DFT results

Within r²SCAN+rVV10, XeF2 adsorbed at the bare (-111) face of monoclinic HfO2 (molecular adsorption, coverage 0.76 nm⁻²) (remark: at best metastable, as a reacted form is lower in r2SCAN+rVV10) is found to have a shortest adsorbate–surface F–Hf distance of 2.24 angstrom and a largest change in Xe-F bond length on adsorption of 0.107 angstrom.